Simulation summary

CaMg3O12Si4 in C2, #5 by r2SCAN meta-GGA -> elastic modulus c11 202 GPa, elastic modulus c12 66.8 GPa, elastic modulus c13 52.3 GPa, elastic modulus c22 161 GPa, elastic modulus c23 63.6 GPa, elastic modulus c33 289 GPa
B4NbW2 in Immm, #71 by r2SCAN meta-GGA -> elastic modulus c44 254 GPa, elastic modulus c55 238 GPa, elastic modulus c66 264 GPa